LDA gives GaAlN2 [Cm] a formation energy of -1.23 eV/atom. PET-OMat-S (machine-learned potential) predicts that Sn3Ge3N8 [Pm] (remark: doubtful: the cell isn't fully relaxed) has a formation energy of 0.16 eV/atom. PBE predicts that ordered Zr0.5Ti0.5S2 [P-4m2] has a formation energy of -1.12 eV/atom. PET-OMat-S (machine-learned potential) gives CrAlC [R-3m] (remark: doubtful: it includes the strain energy of another functional's geometry) a formation energy of 0.50 eV/atom. PW91 gives ordered Sn0.75Ge0.25O2 [Pmm2] (remark: doubtful: it includes the strain energy of another functional's geometry) a formation energy of -1.42 eV/atom. PBE gives La2MnCoGa2 [P4/nmm] a formation energy of -0.35 eV/atom. SevenNet-0 (machine-learned potential) predicts that MnPdAs [P-62m] has a formation energy of -0.26 eV/atom. PBEsol gives ordered Au2Ge0.5Si0.5Sb2 [Amm2] a formation energy of 0.14 eV/atom. PBEsol predicts that ordered SnPbSe1.5Te0.5 [P4/mmm] has a formation energy of -0.41 eV/atom. revPBE+D3(BJ) predicts that AlBNAs [R3m] (remark: doubtful: it includes the strain energy of another functional's geometry) has a formation energy of -0.56 eV/atom. PBEsol gives ordered In0.25Ga0.375Al0.375N [Cm] (remark: doubtful: it includes the strain energy of another functional's geometry) a formation energy of -0.68 eV/atom. LDA gives WVSe4 [P-6m2] (remark: doubtful: it includes the strain energy of another functional's geometry) a formation energy of -0.66 eV/atom.